First-principles data

formula, case, theory, remark, energy of the desorbed gaseous product relative to its adsorbed state [eV]
α-cristobalite SiO2(101) with 2.4 OSiMe3 and 2.4 OH per nm², "etch step (*O)Si(CH3)3 + H2O(g) → (*O)Si(CH3)2(OH) + CH4(g) (H2O replacing CH3), 1.63 nm² cell", ωB97M-V//r2SCAN+rVV10 with a CCSD(T) cluster correction, not checked against measurements; includes a rearrangement after desorption, -0.03